Task: estimate the transition-state theory on ωB97M-V//r²SCAN+rVV10 result for the reaction MoO2(acac)* + H2 → MoHO2* + Hacac on amorphous MoO3 with 4.1 OH per nm² (a model of molybdenum's native oxide), carrying the product of O-H* + MoO2(acac)2 → O-MoO2(acac)* + Hacac (1.46 nm² periodic slab, gas held at 10 Pa) (remark: not checked against measurements; from a constrained structure, not a true saddle; one patch of a glass that a learned potential made; the precursor's own reaction is doubtful; with estimated vibrations).
Answer: log10 of net reaction events per site per second at 150 °C, disregarding competing reactions -16.3, log10 of net reaction events per site per second at 250 °C, disregarding competing reactions -12.1, log10 of net reaction events per site per second at 350 °C, disregarding competing reactions -9.5 and log10 of net reaction events per site per second at 450 °C, disregarding competing reactions -7.6

Q: What does transition-state theory on rev-vdW-DF2//r²SCAN+rVV10 give for the reaction O-H* + Si(nPr)Cl3 → O-Si(nPr)Cl2* + HCl (Si(nPr)Cl3 = trichloro(propyl)silane) on amorphous HfO₂ surface with an OH density of 6.7 nm⁻² (1.19 nm² periodic slab, gas held at 10 Pa) (remark: this method missed its lab check on sticking probabilities; a higher saddle may lie on the way; includes a rearrangement of the surface; one patch of a glass that a learned potential made; other bonds change too; the saddle may be that of another motion)?
A: The log10 of net reaction events per site per second at 150 °C, disregarding competing reactions is 1.3, the log10 of net reaction events per site per second at 250 °C, disregarding competing reactions is 0.7, the log10 of net reaction events per site per second at 350 °C, disregarding competing reactions is 0.3 and the log10 of net reaction events per site per second at 450 °C, disregarding competing reactions is 0.1.

Q: What does transition-state theory on rev-vdW-DF2//r²SCAN+rVV10 give for the reaction [C6H5N]H* + SiH2(NEt2)2 → [C6H5N]SiH2(NEt2)* + HNEt2 (SiH2(NEt2)2 = bis(diethylamino)silane) at a full inhibitor layer of aniline (bound by aniline → C6H6N* + ½ H2; 5.4 per nm²), less one molecule per cell, on bare Cu(111) (1.48 nm² cell, gas at 10 Pa) (remark: not checked against measurements; a higher saddle may lie on the way; an unconfirmed saddle; with estimated vibrations)?
A: The log10 of net reaction events per site per second at 150 °C, disregarding competing reactions is -25.5, the log10 of net reaction events per site per second at 250 °C, disregarding competing reactions is -21.2 and the log10 of net reaction events per site per second at 350 °C, disregarding competing reactions is -18.2.

Q: What does optB88-vdW//r²SCAN+rVV10 give for the reaction Si-H* + RuO4 → Si-(RuO4·H)* on hydrogen-passivated Si₀.₅Ge₀.₅(100)-(2×1) surface with a single H on every dimer atom (lateral cell area: 1.22 nm²) (remark: r2SCAN+rVV10 missed its lab check on barriers; one random arrangement of the alloy)?
A: The E_TS relative to the separated reactants is -0.47 eV.

Task: estimate the r²SCAN+rVV10 result for H2O adsorbed on a full inhibitor layer of ethanol (bound by EtOH → C2H5O* + H*; 5.1 per nm²) on bare C54-TiSi2(001) (1.57 nm² cell) (remark: the reference surface relaxed to a lower form; the slab has a lower form).
Answer: d_min(H_molecule–O_surface) 1.90 Å and total Bader charge of the adsorbed molecule -0.03 e

Q: What does optB88-vdW//r²SCAN+rVV10 give for the reaction LaCp3 → C15H14La* + H* (by C-H scission, on the surface's metal atoms; LaCp3 = tris(cyclopentadienyl)lanthanum) at a full inhibitor layer of butanethiol (bound by BuSH → C4H9S* + ½ H2; 5.6 per nm²), less one molecule per cell, on bare TiN(100) (1.78 nm² cell) (remark: not checked against measurements; from a constrained structure, not a true saddle; the inhibitors move aside, over an unknown barrier; the reference layer relaxed to a lower form)?
A: The E_TS relative to the separated reactants is 2.47 eV, the activation energy E_a referenced to the adsorbed state is 3.51 eV and the transition-state energy difference between the inhibited and uninhibited surfaces (inhibited − uninhibited, each at its best site) is 2.56 eV.

Task: estimate the r²SCAN+rVV10 result for the reaction Si-H* + Ru(PhEt)(Et-chd) → Si-Ru(PhEt)(Et-chd·H)* (Ru(PhEt)(Et-chd) = (1-ethyl-1,4-cyclohexadiene)(ethylbenzene)ruthenium) on H/4H-SiC(0001) (one H on every first-layer Si) (lateral cell area: 0.98 nm²) (remark: this method missed its lab check on barriers; a lower path may exist; crowded by its periodic images; its electronic state is in doubt; on the hexagonally stacked one of this polytype's two terraces; the path was followed in a higher electronic state; the saddle may be that of another motion).
Answer: activation energy E_a referenced to the adsorbed state 3.04 eV

Q: What does transition-state theory on rev-vdW-DF2//r²SCAN+rVV10 give for the reaction HfCl4 → HfCl3* + Cl* at a full inhibitor layer of 1,2-ethanedithiol (bound by ethanedithiol → C2H5S2* + ½ H2; 3.2 per nm²), less one molecule per cell, on clean Ru(0001) (1.57 nm² periodic slab, gas held at 10 Pa) (remark: not checked against measurements; from a constrained structure, not a true saddle; the product can fall back, so it assumes a further step that takes 1 s; with estimated vibrations)?
A: The log10 of net reaction events per site per second at 150 °C, disregarding competing reactions is 1.8, the log10 of net reaction events per site per second at 250 °C, disregarding competing reactions is 1.5 and the log10 of net reaction events per site per second at 350 °C, disregarding competing reactions is 1.4.